rearranged β-Si3N4(0001) surface, initially clean, in which 3 O take the place of 2 N at 2.0 locations per nm², cell area 1.50 nm² by r²SCAN+rVV10 (remark: a rebuilt layer, which a real surface needn't reach; the slab may be too thin) -> mean length of the intact back bonds to N after the modification (surface Si bonded to 1 O of the added atoms) 1.735 Å